Calculated properties

[PET-MAD-S 1.6 (machine-learned potential)] Ga3Al2AsSb4 (space group R3m, no. 160), under uniaxial strain of -2.4% in the [0001] direction: lowest optical phonon at the zone centre (negative if imaginary) = 32.64 cm⁻¹
[DFT (r2SCAN)] L12 MnNi3 (space group Pm-3m), +2% uniaxial strain along [110], other dimensions held: lowest optical phonon at the zone centre (negative if imaginary) = 202.7 cm⁻¹
[SevenNet-0 (machine-learned potential)] In2Pd3Zn (space group P4/mmm, no. 123): lowest optical phonon at the zone centre (negative if imaginary) = 57.10 cm⁻¹
[DFT (PBEsol)] InAlSb2 (space group R3m, no. 160), under uniaxial strain of -0.8% in the [11-20] direction: lowest optical phonon at the zone centre (negative if imaginary) = 28.15 cm⁻¹